formula & space group & method & result \\
\hline
cubic NbFe4Au & F-43m, no. 216 & r²SCAN & N(EF) 0.95 per eV per atom \\
C15H10CdO6 & P2/c & r²SCAN+rVV10 & hole density-of-states effective mass 2.8 mₑ; effective density of states at the valence band edge at 300 K 1.2e+20 cm^-3; energy separation ΔE to the next valence band 0.07 eV \\